[r2SCAN on HSE06 geometries] rutile GeO2, Si_{Ge}–v_{O} complex, charge +1, spin 1/2, about C2v symmetry, nucleus: Ge with 5 O at 1.83 to 1.90 Å, with the most spin, mean of 2 alike (remark: this charge is never the stable one; the isotropic part lacks core polarization): a_iso(⁷³Ge) = -215 MHz, ⁷³Ge axial hyperfine parameter b (defined by A∥ = a + 2b) = -7.00 MHz
[DD-PBE0 on HSE06 geometries] Ge, Au_{Ge} center, at the measured lattice, charge -2, spin 1/2, about Cs symmetry, nucleus: Ge with 4 Ge at 2.45 to 2.46 Å, 6.03 Å from the atom with the most spin, mean of 2 alike (remark: sensitive to the k-mesh; the isotropic part lacks core polarization): a_iso(⁷³Ge) = -14.5 MHz, ⁷³Ge axial hyperfine parameter b (defined by A∥ = a + 2b) = -1.83 MHz